Computed values

vacuum-separated HfO$_{2}$ (101) slab containing 6 cation planes and constructed from the tetragonal structure (space group P42/nmc), indexed on a 3.6 × 3.6 × 5.2 Å cell, bare, doped with 1 Y for Hf and 1 interstitial H per 45 Å² cell, dopants in the second cation layer by r2SCAN+rVV10 (remark: this method missed its lab check; the doped film is only metastable; the doped film is only metastable with the dopants in the middle) → energy of segregation from the film centre (negative if exothermic) -0.646 eV per Y
freestanding corundum-type Al$_{2}$O$_{3}$ (α phase, R-3c) nanosheet with (0001) faces and a thickness of 7 cation layers, indexed on a 4.8 × 4.8 × 13.0 Å cell, 2×2 cell, bare, doped with 1 Y for Al per 78 Å² cell, dopants in the second cation layer by r2SCAN+rVV10 (remark: this method missed its lab check) → energy of segregation from the film centre (negative if exothermic) -0.142 eV per Y